## low-density a-InGaZnO4 (ρ = 5.53 g/cm³), O atom (bonded to 2 In and 1 Zn; to 3 In and 1 Zn without the defect; 3.77 Å from the defect) at an O vacancy (charge 0; the missing O was bonded to 2 In and 1 Ga; nearest metals In at 1.9 Å, In at 2.0 Å, Ga at 2.9 Å, Zn at 3.9 Å and Zn at 4.0 Å)
DFT (r2SCAN) results
remark: such values missed their lab check; a learned potential made the glass
¹⁷O quadrupolar coupling constant C_Q: 5.75 MHz
asymmetry η_Q of the quadrupole coupling tensor: 0.15